At the HSE06//r²SCAN+rVV10 level, an isolated O adatom on the bare InP(110) surface (remark: the same calculation in r2SCAN+rVV10 missed its lab check on barriers) shows an adatom migration barrier for hopping in the second most favorable direction of 2.487 eV.

According to r²SCAN+rVV10, an isolated Ni adatom on Ru(10-10) (remark: this method missed its lab check on barriers; the program warned about an electronic state; the slab's magnetism may be an artefact) has an adatom migration barrier for hopping in the second most favorable direction of 1.111 eV.